Computed values

bare TiSi$_{2}$ (001) substrate (C54 phase), Cl atom (bonded to Mo, and to Ti of the surface; one of 4 alike) of intact adsorbed MoCl5, at a coverage of 0.64/nm²
functional: RPBE ΔSCF on r2SCAN+rVV10 geometries
remark: not checked against measurements; the thin slab distorts; the surface is metastable, as it has a lower form; at best metastable, as a reacted form is lower
Cl 2p3/2 binding energy shift relative to Cl bonded to H in gas-phase HCl (work function of the adsorbate-free surface added): -5.17 eV

dimerized Ge(100) (2×1) fully covered by OH/H pairs, one per dimer, with the OH groups in line along one side of the row, Cl atom (no bond to the surface; accepting an H bond from O) of reacted Cl2 (split into Cl (on Ge) and Cl (with no bond to the surface)), at a coverage of 0.78/nm²
functional: PBEsol ΔSCF on r2SCAN+rVV10 geometries
remark: not checked against measurements; other products may be lower
chemical shift ΔE$_{b}$ of the chlorine 2p3/2 binding energy relative to chlorine bonded to chlorine in Cl$_{2}$ vapour: -6.01 eV

OH-terminated m-ZrO$_{2}$(-111) (4.5 bridging OH nm⁻²), Cl atom (bonded to Si, and to Zr of the surface; accepting an H bond from O) of intact adsorbed SiH2Cl2, at a coverage of 0.75/nm²
functional: HSE06 ΔSCF on r2SCAN+rVV10 geometries
remark: not checked against measurements; at best metastable, as a reacted form is lower; a bond of the surface opens
Cl 2p3/2 BE shift (reference: Cl attached to Si in SiH$_{2}$Cl$_{2}$ vapor): -3.35 eV

HfO$_{2}$(-111) (monoclinic, hydroxylated, 2.3 terminal OH nm⁻² + 2.3 bridging OH nm⁻²), Cl atom (bonded to In) of intact adsorbed InCl3, at a coverage of 0.76/nm²
functional: PBEsol ΔSCF on r2SCAN+rVV10 geometries
remark: not checked against measurements
Cl 2p3/2 BE shift (reference: Cl attached to In in InCl$_{3}$ vapor): -2.52 eV

bare Ta(110), Cl atom (bonded to 3 Ta of the surface; one of 3 alike) of reacted SiCl4 (split into ClSi (on Ta) and 3 × Cl (on Ta)), coverage 0.81 per nm²
functional: r2SCAN ΔSCF on r2SCAN+rVV10 geometries
remark: not checked against measurements; other products may be lower
Cl 2p3/2 binding energy shift relative to Cl bonded to Si in gas-phase SiCl$_{4}$ (work function of the adsorbate-free surface added): -2.19 eV
Cl 2p3/2 BE shift, initial-state part (adsorbate-free surface WF added, reference: Cl bonded to Si in gas-phase SiCl$_{4}$): 0.96 eV
Cl 2p3/2 BE shift due to final-state effects, referenced to Cl bound to Si in SiCl$_{4}$ vapor (WF of the adsorbate-free surface added to the BE): -3.15 eV

hydroxylated (0001) slab of hexagonal La$_{2}$O$_{3}$ (OH coverage: 10.0 nm⁻²), Cl atom (in Cl3Ti; bonded to Ti) of the adsorbed product of the step O-H* + TiCl4 → O-TiCl3* + HCl, at a coverage of 0.83/nm²
functional: r2SCAN ΔSCF on r2SCAN+rVV10 geometries
remark: not checked against measurements; one of several forms of this termination; the surface is metastable, as it has a lower form; the product may have lower forms; a little less sure, as it converged slowly
Cl 2p3/2 BE shift (reference: Cl attached to Ti in TiCl$_{4}$ vapor): -4.41 eV
electronic relaxation part of the chlorine 2p3/2 XPS shift, referenced to Cl attached to Ti in TiCl$_{4}$ vapour: -0.94 eV

bare β-Si$_{3}$N$_{4}$ (10-10) surface, Cl atom (bonded to Si; one of 3 alike) of intact adsorbed SiCl4, at a coverage of 0.76/nm²
functional: HSE06 ΔSCF on r2SCAN+rVV10 geometries
remark: not checked against measurements; at best metastable, as a reacted form is lower
Cl 2p3/2 BE shift (reference: Cl attached to Si in SiCl$_{4}$ vapor): 0.04 eV

hydroxylated anatase TiO2(001), with 4.7 terminal OH per nm², Cl atom (bonded to Si, and to Ti of the surface; one of 2 alike) of intact adsorbed SiHCl3, coverage 0.78 per nm²
functional: PBEsol ΔSCF on r2SCAN+rVV10 geometries
remark: not checked against measurements; the real surface's full reconstruction is left out
Cl 2p3/2 BE shift (reference: Cl attached to Si in SiHCl$_{3}$ vapor): -2.02 eV

AlN(10-10), with one F on each top Al and one H on each top N, Cl atom (in ClH2Si; bonded to Si) of reacted SiH2Cl2 (split into ClFH2Si (with F from the slab, with no bond to the surface) and Cl (on Al)), at a coverage of 1.08/nm²
functional: r2SCAN ΔSCF on r2SCAN+rVV10 geometries
remark: not checked against measurements; other products may be lower
Cl 2p3/2 BE shift (reference: Cl attached to Si in SiH$_{2}$Cl$_{2}$ vapor): -0.17 eV
initial-state term of ΔE$_{B}$(Cl 2p3/2) relative to Cl attached to Si in SiH$_{2}$Cl$_{2}$ gas: 0.74 eV
electronic relaxation part of the chlorine 2p3/2 XPS shift, referenced to Cl attached to Si in SiH$_{2}$Cl$_{2}$ vapour: -0.91 eV

pristine Ru(0001), Cl atom (bonded to Al, and to Ru of the surface; one of 2 alike) of intact adsorbed AlMeCl2, at a coverage of 0.99/nm²
functional: PBEsol ΔSCF on r2SCAN+rVV10 geometries
remark: not checked against measurements; at best metastable, as a reacted form is lower
core-level Cl 2p3/2 binding-energy shift (relative to Cl bonded to Al in gaseous AlMeCl2, after adding the adsorbate-free surface's work function): -2.07 eV

Si(100)-(2×1):Cl with Cl–Si–Si–Cl dimers, Cl atom (in Cl2S, which has no bond to the surface; bonded to S; one of 2 alike) of reacted SOCl2 (split into Cl2S (with no bond to the surface) and O (on Si)), at a coverage of 0.85/nm²
functional: r2SCAN ΔSCF on r2SCAN+rVV10 geometries
remark: not checked against measurements; other products may be lower; less sure, as electrons probably drifted into a level that the hole pulls down
Cl 2p3/2 BE shift (reference: Cl attached to S in SOCl$_{2}$ vapor): -1.06 eV
electronic relaxation part of the chlorine 2p3/2 XPS shift, referenced to Cl attached to S in SOCl$_{2}$ vapour: -1.11 eV

TiN(111) with a complete NH monolayer at the would-be N positions, Cl atom (in BCl2; bonded to B; accepting 2 H bonds from N; one of 2 alike) of the adsorbed product of the step N-H* + BCl3 → N-BCl2* + HCl, at a coverage of 1.08/nm²
functional: RPBE ΔSCF on r2SCAN+rVV10 geometries
remark: not checked against measurements; an idealized termination; the product may have lower forms; the hole is probably overscreened in this small cell
Cl 2p3/2 binding energy shift relative to Cl bonded to B in gas-phase BCl$_{3}$ (work function of the adsorbate-free surface added): -4.23 eV

W(110)-(2×1)-O (θ = 1/2, 3-fold hollow sites), Cl atom (bonded to 3 W of the surface) of reacted SiMe3Cl (split into C3H9Si (on O) and Cl (on W)), at a coverage of 0.88/nm²
functional: PBEsol ΔSCF on r2SCAN+rVV10 geometries
remark: not checked against measurements; other products may be lower
core-level Cl 2p3/2 binding-energy shift (relative to Cl bonded to Si in gaseous SiMe3Cl, after adding the adsorbate-free surface's work function): -0.89 eV

amorphous Si$_{2}$N$_{2}$O with surface densities of 1.7 NH$_{2}$, 3.4 OH and 3.4 NH per nm², Cl atom (bonded to Hf; one of 4 alike) of intact adsorbed HfCl4, at a coverage of 0.85/nm²
functional: PBEsol ΔSCF on r2SCAN+rVV10 geometries
remark: not checked against measurements; one small patch, and a learned potential made the glass; the surface is metastable, as it has a lower form
Cl 2p3/2 BE shift (reference: Cl attached to Hf in HfCl$_{4}$ vapor): -2.49 eV

pristine Co(0001), Cl atom (bonded to 3 Co of the surface) of the adsorbed product of the step BCl3 → BCl2* + Cl*, at a coverage of 1.19/nm²
functional: r2SCAN ΔSCF on r2SCAN+rVV10 geometries
remark: not checked against measurements; the product may have lower forms
Cl 2p3/2 binding energy shift relative to Cl bonded to B in gas-phase BCl$_{3}$ (work function of the adsorbate-free surface added): -3.18 eV
Cl 2p3/2 BE shift, initial-state part (adsorbate-free surface WF added, reference: Cl bonded to B in gas-phase BCl$_{3}$): 0.28 eV
Cl 2p3/2 BE shift due to final-state effects, referenced to Cl bound to B in BCl$_{3}$ vapor (WF of the adsorbate-free surface added to the BE): -3.46 eV

C-type (bixbyite) Y$_{2}$O$_{3}$(111) without adsorbates, Cl atom (bonded to 3 Y of the surface) of reacted SiMe3Cl (split into C3H9Si (on O and Y) and Cl (on Y)), at a coverage of 0.52/nm²
functional: PBEsol ΔSCF on r2SCAN+rVV10 geometries
remark: not checked against measurements; other products may be lower
Cl 2p3/2 binding energy shift relative to Cl bonded to Si in gas-phase trimethylchlorosilane: -2.07 eV